{"compound": "tungsten sulfide (WS₂)", "space_group": "P6₃/mmc", "system": "2H polytype, in shear on (0001) along [2-1-10], other stresses relaxed", "method": "r²SCAN+rVV10", "interatomic distance of the most elongated W-S neighbor pair at 0% applied shear strain [Å]": 2.406, "interatomic distance of the most elongated W-S neighbor pair at 1.4% applied shear strain [Å]": 2.407, "interatomic distance of the most elongated W-S neighbor pair at 3.5% applied shear strain [Å]": 2.407, "interatomic distance of the most elongated W-S neighbor pair at 5.2% applied shear strain [Å]": 2.408, "interatomic distance of the most elongated W-S neighbor pair at 6.1% applied shear strain [Å]": 2.408, "interatomic distance of the most elongated W-S neighbor pair at 7% applied shear strain [Å]": 2.408}